DFT results

Formula & Space group & Case & Functional & Remark & Spin density integrated over the atom's Voronoi cell [electrons] & Integrated s spin density inside the atomic PAW sphere [electrons] & p-projected spin magnetization within the atom's PAW sphere [electrons] \\
\hline
diamond cubic Si & Fd-3m & Ge on Si's site next to interstitial Si, charge +1, spin 1/2, about Cs symmetry, nucleus: Si with 4 Si at 2.35 to 2.37 Å, 4.47 Å from the atom with the most spin & hybrid DFT (HSE06) & this charge is never the stable one & 0.024 & 0.007 & 0.007 \\